{"compound": "clean Cu(111) single-crystal surface", "system": "ordered monolayer of the alcohol C8H18O (R-OH → RO* + ½ H2, R = octyl)", "method": "rev-vdW-DF2", "remark": "not checked against measurements; a small difference, which magnifies errors", "ΔE_rxn per additional molecule for a coverage change from 3.64 to 4.55 nm⁻² (exothermic if negative) [eV]": -0.5, "ΔE_rxn per additional molecule for a coverage change from 4.55 to 5.21 nm⁻² (exothermic if negative) [eV]": -0.5}
{"compound": "amorphous Al2O3 with 7.2 OH per nm²", "system": "inhibitor layer of pyridine (bound by pyridine → pyridine*), 1.11 nm² cell", "method": "r²SCAN+rVV10", "remark": "this method missed its lab check on layers' densities and losses; one more molecule would fit; one patch of a glass that a learned potential made; the slab has a lower form", "reaction energy per added molecule from 0 to 0.9 per nm² [eV]": -1.46, "reaction energy per added molecule from 0.9 to 1.8 per nm² [eV]": -0.91}